Computed values

We ran r2SCAN+rVV10 on Ru at the CSL interface of Rh(111) with two graphene layers (lowest-energy site, 0.81 nm² per solute atom, 13:16 surface-cell supercell match, 13.9° in-plane twist, strain of -1.6% and -1.6% applied to graphene) (remark: an idealized interface, with no sites tried inside the graphene) and found that its shortest Ru-Rh distance from the solute is 2.61 Å, its Bader charge of the Ru solute is 0.30 e, its Hirshfeld magnetic moment of the Ru solute is 0.00 μB and its Voronoi volume of the Ru solute is 13.2 Å³.